Simulation summary

* formation of SiH3SiH2 and H2 from Si2H6 and a free H atom via gas-phase abstraction: CCSD(T)//ωB97X-D3(BJ) (remark: the same calculation in ωB97M-V missed its lab check on activation energies) activation enthalpy ΔH‡ at 298 K for the doublet pathway from isolated reactants 12.1 kJ/mol
* gas-phase reaction Hf(NMe2)4 → HfH(NMe2)3 + MeN=CH2: ωB97M-V//PBE0-D3(BJ) (remark: not checked against measurements; the saddle lies below the separated products) enthalpy of activation at 298 K (one step) 171.1 kJ/mol, Gibbs activation energy of the one-step reaction at 298 K and 1 bar 177 kJ/mol, Gibbs activation energy of the one-step reaction at 500 K and 1 bar 179 kJ/mol, Gibbs activation energy of the one-step reaction at 700 K and 1 bar 180 kJ/mol
* gas-phase reaction Ga(Me-amd) + H2O → Ga(OH) + HMe-amd, Me-amd: N,N'-dimethylacetamidinato: CCSD(T)//PBE0-D3(BJ) (remark: not checked against measurements; the saddle lies below the separated products; the reactants first form a complex; the barrier from the reactants' complex may be much higher) one-step activation enthalpy at 298 K relative to the separated reactants -18.1 kJ/mol
* gas-phase reaction Si2Cl6 + H2O → SiCl3(OH) + SiHCl3: ωB97M(2)//PBE0-D3(BJ) (remark: not checked against measurements; the barrier from the reactants' complex may be much higher) one-step activation enthalpy at 298 K relative to the separated reactants 154.0 kJ/mol
* gas-phase reaction SiH3(NHiPr) → SiH2 + iPrNH2: PBE0-D3(BJ) (remark: not checked against measurements; the saddle lies below the separated products) enthalpy of activation at 298 K (one step) 270.6 kJ/mol, single-step entropy of the transition state relative to the reactants at 298 K and 1 bar -6 J/(mol K)
* the gas-phase reaction ZnH(OiPr) → ZnH(OH) + propene: ωB97M(2)//PBE0-D3(BJ) (remark: not checked against measurements) enthalpy of activation at 298 K (one step) 254.7 kJ/mol
* gas-phase reaction TiCp(NMe2)3 + H2O → TiCp(NMe2)2(OH) + HNMe2: ωB97M-V//PBE0-D3(BJ) (remark: not checked against measurements; the barrier from the reactants' complex may be much higher) one-step activation enthalpy at 298 K relative to the separated reactants 24.1 kJ/mol, single-step activation free energy from separated reactants at 298 K and 1 bar 78 kJ/mol, single-step activation free energy from separated reactants at 500 K and 1 bar 113 kJ/mol, single-step activation free energy from separated reactants at 700 K and 1 bar 147 kJ/mol
* gas-phase reaction Al(tBu)Cl2 → AlHCl2 + Me2C=CH2: ωB97M-V//PBE0-D3(BJ) (remark: this method missed its lab check) enthalpy of activation at 298 K (one step) 150.7 kJ/mol, Gibbs activation energy of the one-step reaction at 298 K and 1 bar 158 kJ/mol, Gibbs activation energy of the one-step reaction at 500 K and 1 bar 163 kJ/mol, Gibbs activation energy of the one-step reaction at 700 K and 1 bar 167 kJ/mol
* the gas-phase reaction SiH3(NsBu2) + H2O → SiH3(OH) + HNsBu2: PBE0-D3(BJ) (remark: not checked against measurements; the barrier from the reactants' complex may be much higher) one-step activation enthalpy at 298 K relative to the separated reactants 61.7 kJ/mol, activation entropy at 298 K and 1 bar for a single step, relative to separated reactants -175 J/(mol K)
* the gas-phase reaction OCHNCO → NHCO + CO: PBE0-D3(BJ) (remark: the same calculation in ωB97M-V missed its lab check on main-group barriers) activation enthalpy at 298 K (one step) 235.3 kJ/mol, entropy change on activation at 298 K and 1 bar, one step 20 J/(mol K)
* gas-phase reaction Mg(NEt2)2 + NH3 → Mg(NH2)(NEt2) + HNEt2: r2SCAN-D4//PBE0-D3(BJ) (remark: not checked against measurements; the saddle lies below the separated products; the reactants first form a complex; the barrier from the reactants' complex may be much higher) one-step activation enthalpy at 298 K relative to the separated reactants -60.1 kJ/mol
* gas-phase reaction CH3CH(CH3)NHCCH → CH3CHCH2 + CHCNH2: r2SCAN-D4//PBE0-D3(BJ) (remark: the same calculation in ωB97M-V missed its lab check on main-group barriers) activation enthalpy at 298 K (one step) 246.6 kJ/mol
* gas-phase reaction NbEt5 → NbHEt4 + C2H4: CCSD(T)//ωB97M-V (remark: not checked against measurements; the saddle lies below the separated products) enthalpy of activation at 298 K (one step) 99.2 kJ/mol
* gas-phase ligand exchange Ir(acac)(cod) + SiH2Cl2 → Ir(cod)Cl + SiH2ClOC(CH3)(CHC(CH3)(O)), acac: acetylacetonate, cod: 1,5-cyclooctadiene: r2SCAN-D4//ωB97X-D3(BJ) (remark: not checked against measurements; the saddle lies below the separated products) enthalpy of activation at 298 K (singlet pathway, from separated reactants) 62.8 kJ/mol
* gas-phase reaction Ti(tBu)(NMe2)3 → TiH(NMe2)3 + Me2C=CH2: PBE0-D3(BJ) (remark: not checked against measurements) enthalpy of activation at 298 K (one step) 150.9 kJ/mol, single-step entropy of the transition state relative to the reactants at 298 K and 1 bar -4 J/(mol K)
* gas-phase reaction SiF3(StBu) → SiF3(SH) + Me2C=CH2: CCSD(T)//PBE0-D3(BJ) (remark: not checked against measurements) enthalpy of activation at 298 K (one step) 200.3 kJ/mol